We ran DFT-PBEsol on interstitial copper (Cu_i) diffusion in ferroelectric orthorhombic HfO2 (path: the lowest for long-range travel along one line, charge +2) (remark: the supercell may bias an open shell's anisotropy; not checked against measurements) and found that its lowest principal value of the saddle's elastic dipole less the ground state's orientation average (positive if it expands the crystal) is -5.5 eV, its middle principal value of the saddle's elastic dipole less the ground state's orientation average (positive if it expands the crystal) is 0.1 eV and its highest principal value of the saddle's elastic dipole less the ground state's orientation average (positive if it expands the crystal) is 12.9 eV. We ran DFT-r2SCAN on interstitial palladium (Pd_i) diffusion in 4H-SiC in P6_3mc (path: the lowest for long-range travel within one plane, charge 0) (remark: a rival form or path lies close; not checked against measurements) and found that its lowest principal value of the saddle's elastic dipole less the ground state's orientation average (positive if it expands the crystal) is -10.6 eV, its middle principal value of the saddle's elastic dipole less the ground state's orientation average (positive if it expands the crystal) is 6.1 eV and its highest principal value of the saddle's elastic dipole less the ground state's orientation average (positive if it expands the crystal) is 15.2 eV. We ran DFT-r2SCAN on Ga migration by the interstitial mechanism in alpha-Al2O3 in R-3c (path: the lowest for long-range travel, charge +1) (remark: a rival form or path lies close; not checked against measurements) and found that its lowest principal value of the saddle's elastic dipole less the ground state's orientation average (positive if it expands the crystal) is -7.7 eV, its middle principal value of the saddle's elastic dipole less the ground state's orientation average (positive if it expands the crystal) is 1.8 eV and its highest principal value of the saddle's elastic dipole less the ground state's orientation average (positive if it expands the crystal) is 5.5 eV.